Computed values

compound	space group	functional	result
Ta3LuO9	P21/m	r²SCAN	nearest-neighbour bond length d(Ta–O) 1.84 angstrom; nearest-neighbour bond length d(Lu–O) 2.26 angstrom
Ba3P4	Fdd2	r2SCAN+rVV10	Ba phonon band center 87 1/cm; P phonon band center 225 1/cm